Compound	Space group	System	Method	Result	measured
LaTe3	Cmcm	no spin	r2SCAN+rVV10	calculated density 6.70 g/cm3; crystal binding energy relative to isolated atoms 4.19 eV per atom; total DOS at the Fermi energy 0.197 per eV per atom	LaTe3 (orthorhombic (pseudotetragonal), Cmcm): density = 6.88 g/cm³
tetragonal NaCaAs	No. 129	-	r2SCAN+rVV10	calculated density 2.58 g/cm3; energy above the convex hull of competing phases 137 meV per atom; crystal binding energy relative to isolated atoms 3.05 eV per atom	-